Compound  System  Functional  Remark  Result
amorphous InGaZnO4 generated with a cooling rate of 270 K/ps  O atom (bonded to 2 In, 1 Ga and 1 Zn; to 1 In, 1 Ga and 1 Zn without the defect; 3.55 Å from the defect) at an O vacancy holding one H (charge +1; as H on metal; the missing O was bonded to 2 In and 2 Zn; nearest metals In at 1.9 Å, In at 2.4 Å, Zn at 2.8 Å, Zn at 2.8 Å and Zn at 3.0 Å)  r2SCAN meta-GGA  such values missed their lab check; a learned potential made the glass  oxygen-17 quadrupolar coupling C_Q 2.03 MHz; quadrupole asymmetry parameter η 0.64
amorphous multicomponent oxide with In, Ga and Zn cations in a mole ratio of 1:1:2  O atom (bonded to 1 In and 2 Zn; 2.93 Å from the defect) at an O vacancy (charge +2; the missing O was bonded to 2 In and 2 Zn; nearest metals Zn at 2.1 Å, In at 2.1 Å, In at 2.5 Å, Zn at 2.7 Å and Zn at 3.3 Å)  LAK on r2SCAN geometries  such values missed their lab check; a learned potential made the glass  oxygen-17 quadrupolar coupling C_Q 4.49 MHz
amorphous In2O3  O atom (bonded to 3 In; 3.79 Å from the defect) at interstitial H (charge -1; as a hydroxyl; nearest metals In at 2.9 Å, In at 2.9 Å, In at 2.9 Å, In at 3.0 Å and In at 3.0 Å)  r2SCAN meta-GGA  such values missed their lab check; a learned potential made the glass; it may ionize in a larger cell; metals trap two of the electrons, and in HSE06 such forms are almost never as stable as charge +1; includes a lasting rearrangement of the glass  oxygen-17 quadrupolar coupling C_Q -4.79 MHz; quadrupole asymmetry parameter η 0.89
amorphous indium zinc oxide with an atomic In:Zn ratio of 1:1  O atom (bonded to 4 In at 2.11 to 2.27 Å), pristine, quenched model 4  r2SCAN meta-GGA  such values missed their lab check; a learned potential made the glass  oxygen-17 quadrupolar coupling C_Q 1.13 MHz; quadrupole asymmetry parameter η 0.49
amorphous indium gallium oxide with an atomic In:Ga ratio of 3:1  O atom (bonded to 3 In and 1 Ga; 2.70 Å from the defect) at an O vacancy holding one H (charge -1; as H on metal; the missing O was bonded to 4 In; nearest metals Ga at 1.6 Å, In at 2.2 Å, In at 2.3 Å, In at 2.6 Å and In at 3.7 Å)  r2SCAN meta-GGA  such values missed their lab check; a learned potential made the glass; it may ionize in a larger cell; metals trap two of the electrons, and in HSE06 such forms are almost never as stable as charge +1  oxygen-17 quadrupolar coupling C_Q 3.57 MHz; quadrupole asymmetry parameter η 0.67
amorphous multicomponent oxide with In, Ga and Zn cations in a mole ratio of 2:1:1  O atom (bonded to 3 In and 1 Ga; 3.42 Å from the defect) at an O vacancy (charge 0; the missing O was bonded to 3 In; nearest metals In at 1.7 Å, In at 1.9 Å, In at 2.3 Å, In at 3.1 Å and Ga at 3.3 Å)  HSE06 on r2SCAN geometries  such values missed their lab check; a learned potential made the glass  oxygen-17 quadrupolar coupling C_Q -1.46 MHz
amorphous indium gallium oxide with an atomic In:Ga ratio of 2:1  O atom (of a hydroxyl; neighbours In at 2.19 Å (which has 6 O), In at 2.23 Å (6 O), In at 2.40 Å (5 O); H at 0.980 Å; 0.98 Å from the defect) at interstitial H (charge +1; as a hydroxyl; nearest metals In at 2.6 Å, In at 2.6 Å, In at 2.9 Å, In at 3.2 Å and Ga at 3.4 Å)  r2SCAN meta-GGA  such values missed their lab check; a learned potential made the glass  oxygen-17 quadrupolar coupling C_Q -5.92 MHz; quadrupole asymmetry parameter η 0.46
amorphous In-Ga-Zn oxide (In:Ga:Zn = 5:1:6)  O atom (bonded to 1 Ga and 3 Zn at 1.87 to 2.14 Å), defect-free, quenched sample 3  r2SCAN with semicore states  such values missed their lab check; a learned potential made the glass; the sign means little, as η is near 1  oxygen-17 quadrupolar coupling C_Q 4.50 MHz
amorphous Ga2O3 (a-Ga2O3)  O atom (bonded to 3 Ga at 1.87 to 1.95 Å), pristine, quenched model 4  r2SCAN with semicore states  such values missed their lab check; a learned potential made the glass  oxygen-17 quadrupolar coupling C_Q 5.92 MHz
amorphous multicomponent oxide with In, Ga and Zn cations in a mole ratio of 4:2:3  O atom (bonded to 2 Ga and 1 Zn; to 1 In, 2 Ga and 1 Zn without the defect; 3.84 Å from the defect) at an O vacancy (charge +2; the missing O was bonded to 2 In, 1 Ga and 1 Zn; nearest metals Zn at 2.0 Å, In at 2.3 Å, In at 2.4 Å, Ga at 2.5 Å and Ga at 2.7 Å)  r2SCAN meta-GGA  such values missed their lab check; a learned potential made the glass; the sign means little, as η is near 1  oxygen-17 quadrupolar coupling C_Q -3.37 MHz; quadrupole asymmetry parameter η 0.98
amorphous indium gallium oxide with an atomic In:Ga ratio of 1:2  O atom (bonded to 1 In and 3 Ga; 3.04 Å from the defect) at an O vacancy holding one H (charge -1; as H on metal; the missing O was bonded to 1 In and 3 Ga; nearest metals In at 2.0 Å, Ga at 2.1 Å, Ga at 2.2 Å, Ga at 2.4 Å and Ga at 3.2 Å)  LAK on r2SCAN geometries  such values missed their lab check; a learned potential made the glass; metals trap two of the electrons, and in HSE06 such forms are almost never as stable as charge +1; the sign means little, as η is near 1  oxygen-17 quadrupolar coupling C_Q -1.81 MHz
amorphous multicomponent oxide with In, Ga and Zn cations in a mole ratio of 3:2:1  O atom (bonded to 2 In, 1 Ga and 1 Zn; 2.72 Å from the defect) at an O vacancy holding one H (charge +1; as H on metal; the missing O was bonded to 3 In and 1 Ga; nearest metals Ga at 2.1 Å, In at 2.2 Å, In at 2.3 Å, In at 2.6 Å and Zn at 3.6 Å)  r2SCAN meta-GGA  such values missed their lab check; a learned potential made the glass  oxygen-17 quadrupolar coupling C_Q -3.11 MHz; quadrupole asymmetry parameter η 0.37
amorphous In-Ga-Zn oxide (In:Ga:Zn = 2:1:2)  O atom (bonded to 3 In; 3.17 Å from the defect) at an O vacancy (charge 0; the missing O was bonded to 2 In and 2 Zn; nearest metals Zn at 1.8 Å, In at 1.9 Å, Zn at 2.2 Å, In at 2.5 Å and In at 2.9 Å)  LAK on r2SCAN geometries  such values missed their lab check; a learned potential made the glass; it may ionize in a larger cell  oxygen-17 quadrupolar coupling C_Q 4.37 MHz
amorphous multicomponent oxide with In, Ga and Zn cations in a mole ratio of 2:2:1  O atom (bonded to 2 In and 1 Zn; 3.10 Å from the defect) at interstitial H (charge +1; as a hydroxyl; nearest metals Ga at 2.4 Å, In at 2.5 Å, Ga at 2.7 Å, Ga at 2.8 Å and In at 3.2 Å)  LAK on r2SCAN geometries  such values missed their lab check; a learned potential made the glass  oxygen-17 quadrupolar coupling C_Q 5.08 MHz
amorphous In-Ga-Zn oxide (In:Ga:Zn = 10:1:1)  O atom (neighbours Zn at 1.99 Å (which has 4 O), Zn at 2.07 Å (5 O), In at 2.13 Å (4 O), In at 2.16 Å (4 O); 2.43 Å from the defect) at an O vacancy (charge 0; the missing O was bonded to 4 In; nearest metals In at 2.0 Å, In at 2.0 Å, In at 2.5 Å, In at 3.0 Å and Zn at 3.4 Å)  HSE06 on r2SCAN geometries  such values missed their lab check; a learned potential made the glass; it may ionize in a larger cell  oxygen-17 quadrupolar coupling C_Q 1.71 MHz; quadrupole asymmetry parameter η 0.24
amorphous In-Ga-Zn oxide (In:Ga:Zn = 2:3:1)  O atom (bonded to 3 In and 1 Zn; 3.65 Å from the defect) at interstitial H (charge +1; as a hydroxyl; nearest metals In at 2.7 Å, In at 2.8 Å, In at 2.9 Å, In at 2.9 Å and In at 3.0 Å)  HSE06 on r2SCAN geometries  such values missed their lab check; a learned potential made the glass  oxygen-17 quadrupolar coupling C_Q -2.29 MHz
amorphous multicomponent oxide with In, Ga and Zn cations in a mole ratio of 1:3:2  O atom (bonded to 1 Ga and 2 Zn at 1.81 to 2.02 Å), pristine, quenched model 3  r2SCAN meta-GGA  such values missed their lab check; a learned potential made the glass  oxygen-17 quadrupolar coupling C_Q 3.42 MHz; quadrupole asymmetry parameter η 0.88
amorphous In-Ga-Zn oxide (In:Ga:Zn = 1:1:4)  O atom (bonded to 4 Zn; 3.73 Å from the defect) at interstitial H (charge -1; as a hydroxyl; nearest metals Zn at 2.5 Å, Zn at 2.5 Å, Zn at 2.5 Å, Zn at 2.6 Å and Zn at 3.1 Å)  r2SCAN meta-GGA  such values missed their lab check; a learned potential made the glass; metals trap two of the electrons, and in HSE06 such forms are almost never as stable as charge +1  oxygen-17 quadrupolar coupling C_Q 2.33 MHz; quadrupole asymmetry parameter η 0.27
amorphous multicomponent oxide with In, Ga and Zn cations in a mole ratio of 1:2:1  O atom (bonded to 1 In, 2 Ga and 1 Zn; to 1 In and 2 Ga without the defect; 3.80 Å from the defect) at an O vacancy holding two H (charge +2; as one H on metal and a hydroxyl; the missing O was bonded to 1 In, 2 Ga and 1 Zn; nearest metals Zn at 1.8 Å, In at 2.0 Å, Ga at 2.4 Å, Ga at 2.8 Å and Ga at 3.2 Å)  LAK on r2SCAN geometries  such values missed their lab check; a learned potential made the glass; includes a lasting rearrangement of the glass  oxygen-17 quadrupolar coupling C_Q 4.02 MHz
amorphous multicomponent oxide with In, Ga and Zn cations in a mole ratio of 1:4:1  O atom (bonded to 1 In and 3 Ga; 3.87 Å from the defect) at an O vacancy (charge +2; the missing O was bonded to 3 Ga; nearest metals Ga at 2.0 Å, Ga at 2.1 Å, Ga at 2.2 Å, Ga at 2.9 Å and Ga at 3.5 Å)  r2SCAN meta-GGA  such values missed their lab check; a learned potential made the glass; includes a lasting rearrangement of the glass; the sign means little, as η is near 1  oxygen-17 quadrupolar coupling C_Q -2.08 MHz; quadrupole asymmetry parameter η 0.97
amorphous multicomponent oxide with In, Ga and Zn cations in a mole ratio of 3:1:1  O atom (of a hydroxyl; neighbours In at 2.20 Å (which has 6 O), In at 2.24 Å (6 O); H at 0.970 Å; 0.97 Å from the defect) at interstitial H (charge -1; as a hydroxyl; nearest metals In at 2.6 Å, In at 2.6 Å, In at 3.2 Å, Ga at 3.3 Å and Zn at 3.7 Å)  r2SCAN meta-GGA  such values missed their lab check; a learned potential made the glass; metals trap two of the electrons, and in HSE06 such forms are almost never as stable as charge +1; the sign means little, as η is near 1  oxygen-17 quadrupolar coupling C_Q -6.53 MHz; quadrupole asymmetry parameter η 0.87
amorphous multicomponent oxide with In, Ga and Zn cations in a mole ratio of 1:3:6  O atom (bonded to 1 Ga and 3 Zn; 3.05 Å from the defect) at an O vacancy holding one H (charge +1; as H on metal; the missing O was bonded to 1 In and 2 Zn; nearest metals Zn at 1.9 Å, In at 2.1 Å, Zn at 2.4 Å, Zn at 3.0 Å and Zn at 3.0 Å)  HSE06 on r2SCAN geometries  such values missed their lab check; a learned potential made the glass  oxygen-17 quadrupolar coupling C_Q -0.62 MHz
amorphous multicomponent oxide with In, Ga and Zn cations in a mole ratio of 5:1:3  O atom (bonded to 2 In and 2 Zn; to 3 In and 1 Zn without the defect; 3.35 Å from the defect) at an O vacancy holding one H (charge +1; as H on metal; the missing O was bonded to 3 In and 1 Zn; nearest metals Zn at 1.6 Å, In at 2.1 Å, In at 2.6 Å, Zn at 3.0 Å and In at 3.0 Å)  r2SCAN meta-GGA  such values missed their lab check; a learned potential made the glass  oxygen-17 quadrupolar coupling C_Q 4.72 MHz; quadrupole asymmetry parameter η 0.48